Computed values

RPBE gives diffusion of the Si self-interstitial in bulk B20 CoSi (remark: the same calculation in r2SCAN missed its lab check; the defect's lowest form includes an antisite, and might come apart) a migration barrier Em of 0.53 eV.
scalar-relativistic r²SCAN gives the isolated neutral Na–Rb diatomic system (lowest-energy state found, separate α and β spatial orbitals) (remark: spin-contaminated, so the true ground state's may differ) a twice the total spin projection (2S_z) at 0.3 Å of 0.00, a twice the total spin projection (2S_z) at 0.35 Å of 0.00, a twice the total spin projection (2S_z) at 0.4 Å of 0.00, a twice the total spin projection (2S_z) at 0.45 Å of 0.00, a twice the total spin projection (2S_z) at 0.5 Å of 0.00 and a twice the total spin projection (2S_z) at 0.6 Å of 0.00.
HSE06-D3(BJ)//r²SCAN+rVV10 gives the etch step CH2F2(g) → CH2F (on 1 Si) + F (on 1 Si) (CH2F2 breaking its C-F bond) on clean Si(100)-p(2×2) with asymmetric dimers (1.18 nm² slab model) (remark: not checked against measurements) an E(TS) − E(adsorbed reactants) of 0.36 eV, a ΔE‡ measured from the separated reactants of 0.13 eV and an overall energy barrier (largest rise from any state to a later one) of 0.36 eV.
HSE06 gives O-vacancy defect in an a-Ga-Zn-O film composition of Ga:Zn = 1:2 (atomic) (structure 3, 156 atoms per cell, EF = EC, μ = ½E(O₂)) (remark: a learned potential made the glass; not checked against measurements) a min. E_f over sites (charge state +2) of 3.43 eV and a min. E_f over sites (charge state 0) of 2.71 eV.
r²SCAN ΔSCF on r²SCAN+rVV10 geometries predicts that an O atom (bonded to H and C; donating an H bond to O) of intact adsorbed hexafluoroacetylacetone (enol) on amorphous Al2O3 with 7.2 OH per nm² (coverage 0.90 per nm²) (remark: not checked against measurements; one small patch, and a learned potential made the glass; the surface is metastable, as it has a lower form) has a core-level O 1s binding-energy shift (relative to O bonded to H and C in gaseous Hhfac) of -1.53 eV, an initial-state part of the O 1s shift (relative to O bonded to H and C in gaseous Hhfac) of -0.27 eV and a final-state (screening) part of the O 1s shift (relative to O bonded to H and C in gaseous Hhfac) of -1.26 eV.
harmonic transition-state theory on RPBE//rev-vdW-DF2 gives the reaction CCHC(C)O* → CCHCO* + C* on Ru(10-15) a log10 kf(200 °C) in s⁻¹ of -0.7, a log10 kf(300 °C) in s⁻¹ of 1.8, a log10 kf(400 °C) in s⁻¹ of 3.4 and a log10 of the reverse rate constant in s⁻¹ at 300 °C, per site at unit coverages of 3.1.
ωB97M-V//r²SCAN+rVV10 gives the reaction O-[C6H15Si]* + HfCp(NMe2)3 → O-Hf(C5H5)(NMe2)2* + [C6H15Si]NMe2 (HfCp(NMe2)3 = (cyclopentadienyl)tris(dimethylamido)hafnium) at a full inhibitor layer of butyl(dimethylamino)dimethylsilane (bound by SiMe2(nBu)(NMe2) + H* → SiC6H15* + C2H7N; 2.5 per nm²), less one molecule per cell, on OH-terminated amorphous HfO₂ (6.7 OH nm⁻²) (slab cell with a surface area of 1.19 nm²) (remark: not checked against measurements; from a constrained structure, not a true saddle; one patch of a glass that a learned potential made) a transition-state energy referenced to the reactants at infinite separation of 2.51 eV and an ETS − EIS, with the adsorbed state as initial state (IS) of 3.60 eV.
rev-vdW-DF2 predicts that the band of the rock of CH3 bonded to N (mixed with the bend of CH bonded to two C and Hf; the 3rd highest in wavenumber of 3 such; 4 modes per cell) at the reacting site after the step O-H* + HfCp(NMe2)3 → O-Hf(C5H5)(NMe2)2* + HNMe2 on SiO₂(101) (α-cristobalite, 4.9 single silanols/nm²) (A_cell = 1.6 nm²) (remark: such values missed their lab check in r2SCAN+rVV10; the product may have lower forms) has an intensity-weighted average harmonic wavenumber of 1050 cm-1.
r²SCAN-D4//ωB97X-D3(BJ) gives gaseous VO2F (name: fluorodioxovanadium) (remark: not checked against measurements; the double hybrid and the other functionals disagree) a vertical ionization energy of 11.59 eV, an adiabatic ionization energy of 11.11 eV and a VDE of the anion of 2.88 eV.
r²SCAN + Boltzmann transport predicts that hexagonal Os₂Lu (No. 194) (remark: this method missed its lab check; the mean free path is too short for Boltzmann transport to be reliable) has an electron mean free path in the a direction at 295 K, as the ρλ product over the electron-phonon resistivity of 1.35 nm, a c-axis electron mean free path at 295 K, ρλ/ρph of 1.32 nm, an a-axis electron mean free path at 295 K (current-weighted average) of 1.67 nm and a current-weighted electron MFP along c at 295 K of 1.53 nm.
r²SCAN+rVV10 predicts that one H2O molecule in organosilicate glass (SiCOH) with one methyl group to three Si (modelled as Si30C10O55H30) (at one cell's bottleneck, centred 1.13 Å from the nearest atom of the undisturbed glass, closest contact H to O 1.84 Å, at the transition state) (remark: the glass is a bond-switching model) has a 7th highest harmonic frequency of the guest (host atoms fixed) of 220 cm-1 and a 8th highest harmonic frequency of the guest (host atoms fixed) of 180 cm-1.
HISS predicts that a vacancy–yttrium defect pair (v_Al–Y_Al) in w-aluminum nitride (M_tot = 2 μ_B at q = +1, M_tot = 3 μ_B at q = 0, metastable state at q = +1) (remark: the same atoms are lower as another defect; may be a broken-symmetry spin state; the spin is unsure; this method missed its lab check) has a (+1/0) level relative to the valence band maximum of 1.38 eV and a (+1/0) level's depth below the conduction band minimum of 5.24 eV.
optB88-vdW//rev-vdW-DF2 gives the reaction cyclo[C(CH2CH3)CHCH(O)CHCHCH]* + O* → cyclo[C(CHCH3)CHCH(O)CHCHCH]* + OH* on Mo(111) (remark: the same calculation in rev-vdW-DF2 missed its lab check) a barrier height from the separately adsorbed reactants of 0.68 eV.
r²SCAN predicts that an In atom (neighbours O at 2.07, 2.14, 2.17 and 2.30 Å; H at 1.82 Å; nearest metal Ga at 2.96 Å; 1.82 Å from the defect) at an O vacancy holding one H (charge +1; as H on metal; the missing O was bonded to 2 In and 1 Ga; nearest metals In at 2.1 Å, In at 2.2 Å, Ga at 2.9 Å, Zn at 3.8 Å and Zn at 4.1 Å) in a-InGaZnO₄ (low density, 5.53 g/cc) (remark: such values missed their lab check, which had only other elements; a learned potential made the glass) has an indium-115 quadrupolar coupling C_Q of 292 MHz and an EFG asymmetry parameter η of 0.09.
RPBE//rev-vdW-DF2 gives AlH₂Cl on the mixed aluminum/cobalt-terminated CoAl (110) surface (remark: the same calculation in rev-vdW-DF2 missed its lab check) an adsorption energy E_ads (negative = bound) of -2.95 eV and an energy of formation from Al(s), HCl(g) and H₂(g) of -3.16 eV.
HSE06 on r²SCAN+rVV10 geometries gives yttrium- and fluorine-doped HfO₂ in the nonpolar Pbcn o-phase (6.25% of cation sites and 3.12% of anion sites, respectively) (fully relaxed Hf₃₀Y₂O₆₂F₂ supercell, one special quasi-random structure) (remark: not checked against measurements) a top of the occupied states relative to that of the polar Pca2_1 phase, anion-aligned of -0.30 eV and a ΔEC relative to the polar Pca21 phase (aligned at the anions) of 0.09 eV.
PBEsol predicts that polar orthorhombic (Pca21) ZrO2 with Mg on 3.12% of the cation sites and compensating vacancies on 1.56% of the O sites ((111) film at +3% biaxial strain, one quasi-random Zr31MgO63 cell, uniform polarization reversal with oxygen crossing the cation planes, through Pbcm) (remark: not checked against measurements; the polar phase is strongly distorted) has an energy barrier for polarization reversal of 149.9 meV per formula unit, an energy difference between the reversed and initial states at fixed dopant positions of -2.8 meV per formula unit and a Psp (half the switching charge along c) of 77.8 μC/cm2.
HSE06 on r²SCAN geometries predicts that an In atom (bonded to 6 O; 3.81 Å from the defect) at interstitial H (charge +1; as a hydroxyl; nearest metals In at 2.6 Å, In at 2.6 Å, Ga at 2.7 Å, In at 3.1 Å and Zn at 3.2 Å) in non-crystalline In–Ga–Zn oxide with [In]:[Ga]:[Zn] = 10:1:1 (remark: such values missed their lab check, which had only other elements; a learned potential made the glass) has an indium-115 quadrupolar coupling C_Q of 219 MHz.
HSE06 on r²SCAN geometries predicts that an In atom (bonded to 6 O; 2.78 Å from the defect) at interstitial H (charge +1; as a hydroxyl; nearest metals Zn at 2.3 Å, Zn at 2.6 Å, Zn at 2.7 Å, In at 2.8 Å and In at 2.8 Å) in non-crystalline In–Ga–Zn oxide with [In]:[Ga]:[Zn] = 4:2:3 (remark: such values missed their lab check, which had only other elements; a learned potential made the glass) has an indium-115 quadrupolar coupling C_Q of 167 MHz.
ωB97M-V//ωB97X-D3(BJ) gives the gas-phase dissociative electron attachment e⁻ + Y(vinyl)Cl2 → Y(vinyl)Cl⁻ (rearranged) + Cl (remark: not checked against measurements) a thermochemical onset at 0 K of 4.44 eV.
r²SCAN gives an H atom (neighbours Zn at 1.64 Å (which has 3 O), Zn at 1.69 Å (3 O); nearest O at 2.67 and 2.79 Å) at an O vacancy holding one H (charge 0; as H on metal; the missing O was bonded to 4 Zn; nearest metals Zn at 1.7 Å, Zn at 1.8 Å, Zn at 2.3 Å, Zn at 3.2 Å and Zn at 3.4 Å) in amorphous indium zinc oxide with an atomic In:Zn ratio of 1:2 (remark: not checked against measurements; a learned potential made the glass; this form is never the stable one in HSE06) a ¹H Fermi contact hyperfine coupling of 10.6 MHz, a smallest-magnitude principal value of the ¹H hyperfine tensor of 9.3 MHz, a principal hyperfine parameter Aii of ¹H (second largest in magnitude) of 9.9 MHz and a principal ¹H hyperfine coupling constant of greatest magnitude of 12.6 MHz.
r²SCAN predicts that interstitial F in CuAl2 (I4/mcm) (most stable site, F next to 2 Al) has a d_min(F-Al) of 1.77 Å and a distance from F to the nearest ideal Al lattice site of 1.35 Å.
r²SCAN predicts that an O atom (bonded to 4 In; 2.39 Å from the defect) at an O vacancy holding one H (charge +1; as H on metal; the missing O was bonded to 4 In; nearest metals In at 2.2 Å, In at 2.3 Å, In at 2.5 Å, In at 2.7 Å and Zn at 2.9 Å) in amorphous indium zinc oxide with an atomic In:Zn ratio of 5:1 (remark: not checked against measurements; a learned potential made the glass; without the cell's charged background, about 0.2 eV higher per unit of positive charge; with the core hole its sign may differ) has an O 1s binding energy shift in the initial-state approximation, relative to the O mean in the pristine film of 0.31 eV and an initial-state ΔBE(O 1s) vs. the same atom without the defect of -0.32 eV.
r²SCAN + one-dimensional multiphonon theory with HSE06 coupling predicts that a native nitrogen interstitial in β-silicon nitride (spin magnetic moments of 0 and 1 μB in charge states +1 and 0, respectively) (remark: other routes probably dominate; such values missed their lab check badly, and real capture can be far faster) has a direct multiphonon hole capture cross-section at 300 K, charge state 0 of 3.8e-17 cm².
RPBE//rev-vdW-DF2 predicts that cleavage of hydrogen from surface-bound C₂H₄, with CH₂CH and H both staying adsorbed, on tetragonal MoSi₂(112) terminated by silicon (remark: not checked against measurements) has a reaction energy with each species adsorbed separately of -0.01 eV.
HISS predicts that O₂ as a molecular interstitial in an amorphous oxide with cation composition Ga:Zn = 1:5 (adjacent to a void, where the 0 charge state is a spin-triplet O₂ molecule with one O coordinated to no cation and the other to Zn at 2.38 Å, Fermi energy at the conduction band edge, with respect to gaseous O₂) (remark: a learned potential made the glass; not checked against measurements, and a related check on crystals missed; without dispersion; one site in one model; includes a lasting rearrangement of the glass) has a formation energy of the defect in the -2 charge state of -2.24 eV.
rev-vdW-DF2//r²SCAN+rVV10 gives the reaction O-[C3H9Si]* + Hf(NMe2)4 → O-Hf(NMe2)3* + [C3H9Si]NMe2 (Hf(NMe2)4 = tetrakis(dimethylamido)hafnium) at a full inhibitor layer of (dimethylamino)trimethylsilane (bound by SiMe3(NMe2) + H* → SiC3H9* + C2H7N; 2.7 per nm²) on amorphous MoO₃, OH coverage 4.1 nm⁻² (native MoOx model) (slab cell with a surface area of 1.46 nm²) (remark: not checked against measurements; a structure isn't fully relaxed; from a constrained structure, not a true saddle; one patch of a glass that a learned potential made) a transition-state energy referenced to the reactants at infinite separation of 1.58 eV and an ETS − EIS, with the adsorbed state as initial state (IS) of 2.26 eV.
HSE06-D3(BJ)//r²SCAN+rVV10 gives the etch reaction NiCl2(s) + 2 H2O(g) → Ni(OH)2(g) + 2 HCl(g) of NiCl₂ bulk (R-3m) (remark: only r2SCAN+rVV10 has a lab check's verdict) an overall reaction energy, normalised to the number of atoms removed of 4.33 eV.
B2GP-PLYP-D3(BJ)//ωB97X-D3(BJ) gives the gas-phase dissociation As(tBu)Cl2 → As(tBu)Cl + Cl (remark: not checked against measurements) a 0 K bond dissociation energy of 3.31 eV.
LAK on r²SCAN geometries predicts that a Zn atom (bonded to 4 O; 2.52 Å from the defect) at an O vacancy (charge +2; the missing O was bonded to 2 In and 2 Zn; nearest metals Zn at 2.3 Å, In at 2.4 Å, Zn at 2.5 Å, In at 2.6 Å and Zn at 3.0 Å) in non-crystalline In–Ga–Zn oxide with [In]:[Ga]:[Zn] = 5:1:6 (remark: such values missed their lab check; a learned potential made the glass) has a C_Q (e²qQ/h) of ⁶⁷Zn of 27.9 MHz.
RPBE ΔSCF on r²SCAN+rVV10 geometries gives a surface Ni atom (bonded to 5 Si, and to Ta of the adsorbate; level with the adsorbate-free surface's top heavy atom) beside intact adsorbed TaCl5 on bare Pnma-NiSi(010) (shortest cell edge along b) (θ = 0.89 nm⁻²) (remark: its lab check passed, but had no case like this; the thin slab distorts; the surface is metastable, as it has a lower form; at best metastable, as a reacted form is lower) a Ni 2p3/2 chemical shift referenced to the substrate's own Ni 2p3/2 line of -0.15 eV.
ωB97M-V/SMD//B3LYP-D4 with 12 explicit outer waters plus a DLPNO-CCSD(T) correction found without them gives aqueous-phase ligand substitution ([MoO₃(OH)]⁻ + Cl⁻ + H⁺ ⇄ [MoO₃Cl]⁻ + H₂O) (remark: not checked against measurements, and ωB97M-V/SMD's mean absolute error on binding constants is 1.8 log units) a log K at 25 °C of -0.7.